Simulation summary

| compound | case | functional | quadrupole coupling eQVzz/h of ¹⁴N [MHz] | net spin on the atom (in its Voronoi cell) [electrons] |
|---|---|---|---|---|
| AlN | V(N)-Ca(Al) associate, charge -1, spin 1/2, about C1 symmetry, nucleus: N with 4 Al at 1.87 to 1.93 Å, 4.84 Å from the atom with the most spin | r²SCAN on HSE06 geometries | 0.19 | 0.043 |